Simulation summary

Pd2Zr4N (Fd-3m, No. 227) / DFT-r2SCAN / K0 164 GPa
Ga2AgPSe2 (I-4m2, No. 119) / r2SCAN+rVV10 / K0 69 GPa
TaHf4Ca23O32 (Cmmm, No. 65) / DFT-r2SCAN / D_calc 4.51 g/cm3 / ΔE vs. competing phases 71 meV/atom / cohesive energy of the solid 6.14 eV atom⁻¹
CdPt2Sb (120) (Pbcm, No. 57) / r2SCAN+rVV10 / electron work function 4.58 eV
KRbTe2 (P-62m, No. 189) / DFT-HSE06 / calculated Eg (direct) 1.71 eV / calculated SOC-corrected band gap 0.92 eV
AgZr5Sb3 (P6_3/mcm, No. 193) / DFT-r2SCAN / shear modulus μ 65 GPa / elastic modulus 166 GPa
InV7 (I4/mmm, No. 139) / DFT-r2SCAN / calculated electronic band gap 0.00 eV
TiHfC (C2/m, No. 12), dilute Bi impurity / DFT-r2SCAN / dissolution energy of bismuth 3.76 eV / enthalpy of solution of Bi at saturation 4.51 eV / misfit volume of Bi 8.2 Å3
Sn2InAgBa (I-4m2, No. 119) / DFT-r2SCAN / volume per atom 29.1 Å³ per atom
AlHfRh2 (112) (I4/mmm, No. 139) / DFT-r2SCAN / surface energy per unit area 1.87 J/m²
CuYBaS3 (Cmcm, No. 63) / r2SCAN+rVV10 / D_calc 4.69 g/cm3 / ΔE vs. competing phases -62 meV/atom / cohesive energy of the solid 5.33 eV atom⁻¹
beta-VO(SO4) (Pnma), (101) surface / r2SCAN+U / surface energy per unit area 0.43 J/m²